{"formula": "GaBi₃S₃Se₃", "sg": "Pm, monoclinic", "xc": "r2SCAN+rVV10", "ρ_calc [g/cm^3]": 6.381, "mean nearest-neighbor separation [angstrom]": 2.602, "cell length a [angstrom]": 6.902, "lattice parameter b [angstrom]": 4.002, "c lattice constant [angstrom]": 10.11, "conventional-cell β [deg]": 106.3}
{"formula": "Ir₆FeTa", "sg": "Pmma, orthorhombic", "xc": "r2SCAN", "remark": "not the ground state", "ρ_calc [g/cm^3]": 20.00, "mean nearest-neighbor separation [angstrom]": 2.699, "cell length a [angstrom]": 5.471, "lattice parameter b [angstrom]": 3.866, "c lattice constant [angstrom]": 10.92, "avg. distance from Ta to its 12 NNs [angstrom]": 2.745}
{"formula": "Ta₄Pb₃CdO₁₄", "sg": "R3̄m, rhombohedral", "xc": "HSE06", "ρ_calc [g/cm^3]": 9.283, "mean nearest-neighbor separation [angstrom]": 2.054, "cell length a [angstrom]": 7.541, "c lattice constant [angstrom]": 18.33, "avg. distance from Pb to its 2 NNs [angstrom]": 2.392, "avg. distance from Cd to its 2 NNs [angstrom]": 2.064}
{"formula": "Bi₂MgBaO₅", "sg": "Immm, orthorhombic", "xc": "HSE06", "ρ_calc [g/cm^3]": 8.207, "mean nearest-neighbor separation [angstrom]": 2.256, "cell length a [angstrom]": 3.827, "lattice parameter b [angstrom]": 5.931, "c lattice constant [angstrom]": 11.76, "avg. distance from Bi to its 7 NNs [angstrom]": 2.455}
{"formula": "Cu2Sn3Pb", "sg": "Pn-3m", "xc": "r2SCAN", "ρ_calc [g/cm^3]": 8.356, "mean nearest-neighbor separation [angstrom]": 2.814, "cell length a [angstrom]": 6.498, "avg. distance from Sn to its 4 NNs [angstrom]": 2.814, "avg. distance from Pb to its 4 NNs [angstrom]": 2.814}
{"formula": "Pt₃Ni₃Co₄", "sg": "Cmmm, orthorhombic", "xc": "r2SCAN", "ρ_calc [g/cm^3]": 13.52, "mean nearest-neighbor separation [angstrom]": 2.551, "cell length a [angstrom]": 3.667, "lattice parameter b [angstrom]": 18.67, "c lattice constant [angstrom]": 3.578, "avg. distance from Pt to its 12 NNs [angstrom]": 2.599}
{"formula": "Bi₄CaSr₃Ba₄", "sg": "I4̄2m, tetragonal", "xc": "r2SCAN", "ρ_calc [g/cm^3]": 5.558, "mean nearest-neighbor separation [angstrom]": 3.568, "cell length a [angstrom]": 7.311, "c lattice constant [angstrom]": 18.88, "avg. distance from Ca to its 8 NNs [angstrom]": 3.577, "avg. distance from Sr to its 8 NNs [angstrom]": 3.590}
{"formula": "Cd₂Ag₄Si₂SeSTe₆", "sg": "P1, triclinic", "xc": "HSE06", "ρ_calc [g/cm^3]": 5.553, "mean nearest-neighbor separation [angstrom]": 2.500, "cell length a [angstrom]": 7.553, "lattice parameter b [angstrom]": 7.561, "c lattice constant [angstrom]": 8.763, "average S nearest-neighbor distance [angstrom]": 2.106}
{"formula": "Ba₄H₄Se₄I₃Br", "sg": "Cm, monoclinic", "xc": "r2SCAN", "ρ_calc [g/cm^3]": 3.973, "mean nearest-neighbor separation [angstrom]": 2.383, "cell length a [angstrom]": 23.57, "lattice parameter b [angstrom]": 5.455, "c lattice constant [angstrom]": 9.416, "conventional-cell β [deg]": 113.4}
{"formula": "Cr₃Mo₃W₆C₇N₅", "sg": "P1, triclinic", "xc": "PBEsol", "ρ_calc [g/cm^3]": 12.24, "mean nearest-neighbor separation [angstrom]": 2.102, "cell length a [angstrom]": 4.897, "lattice parameter b [angstrom]": 4.897, "c lattice constant [angstrom]": 11.11, "avg. distance from N to its 6 NNs [angstrom]": 2.145}
{"formula": "TcRb₃O₄", "sg": "I4̄2m, tetragonal", "xc": "HSE06", "ρ_calc [g/cm^3]": 4.008, "mean nearest-neighbor separation [angstrom]": 2.181, "cell length a [angstrom]": 6.414, "c lattice constant [angstrom]": 8.425, "avg. distance from Rb to its 4 NNs [angstrom]": 2.824}
{"formula": "KRb3Cu2Au2Cl4Br8", "sg": "P-4m2", "xc": "HSE06", "ρ_calc [g/cm^3]": 4.183, "mean nearest-neighbor separation [angstrom]": 2.641, "cell length a [angstrom]": 7.633, "c lattice constant [angstrom]": 10.89, "avg. distance from Rb to its 12 NNs [angstrom]": 3.852, "avg. distance from K to its 12 NNs [angstrom]": 3.830}
{"formula": "Ge₃ZnO₄", "sg": "Pm, monoclinic", "xc": "rVV10", "ρ_calc [g/cm^3]": 4.478, "mean nearest-neighbor separation [angstrom]": 1.929, "lattice parameter b [angstrom]": 3.171, "c lattice constant [angstrom]": 9.274, "conventional-cell β [deg]": 100.1, "avg. distance from Ge to its 3 NNs [angstrom]": 1.989}
{"formula": "Ga₄SeSTe₄", "sg": "Cm, monoclinic", "xc": "r2SCAN", "ρ_calc [g/cm^3]": 5.030, "mean nearest-neighbor separation [angstrom]": 2.434, "cell length a [angstrom]": 7.233, "lattice parameter b [angstrom]": 12.11, "c lattice constant [angstrom]": 7.229, "conventional-cell β [deg]": 110.2}
{"formula": "PtIrEu", "sg": "Imma, orthorhombic", "xc": "PBEsol", "ρ_calc [g/cm^3]": 16.33, "mean nearest-neighbor separation [angstrom]": 2.830, "cell length a [angstrom]": 5.347, "lattice parameter b [angstrom]": 5.367, "c lattice constant [angstrom]": 7.646, "avg. distance from Pt to its 6 NNs [angstrom]": 2.688}
{"formula": "Sn₂ZnCdSb₄", "sg": "Ama2, orthorhombic", "xc": "r2SCAN", "ρ_calc [g/cm^3]": 5.610, "mean nearest-neighbor separation [angstrom]": 2.705, "cell length a [angstrom]": 9.079, "lattice parameter b [angstrom]": 9.086, "c lattice constant [angstrom]": 12.95, "avg. distance from Cd to its 4 NNs [angstrom]": 2.772}